Calculated properties

According to r²SCAN, rutile ZnF2(001) surface (7.8 Å film) has a surface energy σ of 0.88 J/m2.
At the PBEsol level, YSc2InAlN5(010) surface [Imm2, No. 44] (6.9 Å film) shows a surface energy σ of 1.03 J/m2.
At the PBEsol level, the (11-20) surface of wurtzite InN [P63mc] (7.1 Å film) (remark: doubtful: it includes the strain energy of another functional's geometry) shows a surface energy σ of 1.38 J/m2.
According to PET-MAD-S 1.6 (machine-learned potential), the (11-20) surface of delta′-NbN [P63/mmc] (6.0 Å film) has a surface energy σ of 2.63 J/m2.
According to PBE, InGaAlP3(11-20) surface [P3m1, No. 156] (8.0 Å film) has a surface energy σ of 0.67 J/m2.
At the PET-OMAD-S (machine-learned potential) level, WGeSi(100) surface [C2/m, No. 12] (12.4 Å film) shows a surface energy σ of 2.10 J/m2.
According to r²SCAN, the (001) surface of GeSiO4 [P2/c] (9.3 Å film) (remark: doubtful: it includes the strain energy of another functional's geometry) has a surface energy σ of 1.51 J/m2.
According to PBE+D4, the (11-20) surface of rhombohedral Sb [R-3m] (8.8 Å film) (remark: doubtful: it includes the strain energy of another functional's geometry) has a surface energy σ of 0.61 J/m2.
At the PET-MAD-S 1.6 (machine-learned potential) level, the (010) surface of LiC [Immm] (9.6 Å film) shows a surface energy σ of 0.94 J/m2.
At the PET-OMat-S (machine-learned potential) level, the (11-20) surface of HfWN2 [P-6m2] (8.8 Å film) shows a surface energy σ of 1.97 J/m2.
According to PBEsol, the (11-20) surface of PbSnSSe [R3m] (4.3 Å film) has a surface energy σ of 0.26 J/m2.
At the PBEsol level, ilmenite-type MgGeO3(11-20) surface (9.9 Å film) shows a surface energy σ of 1.52 J/m2.